- OH-covered a-SiO$_2$ with 4.1 OH sites per nm², reaction O-H* + O-Ta(OEt)4* → (O)2Ta(OEt)3* + EtOH (later ligand exchange; following O-H* + Ta(OEt)5 → O-Ta(OEt)4* + EtOH; the grafted Ta is bonded to one O and one OH of the surface), 1.45 nm² surface cell: r2SCAN+rVV10 (remark: one patch of a glass that a learned potential made) calculated E$_{gap}$ (thin slab, incl. surface states, before reaction) 4.92 eV, calculated thin-slab band gap with surface states for the activated complex 5.24 eV, calculated thin-slab band gap including surface states after the reaction and removal of any gaseous product 5.33 eV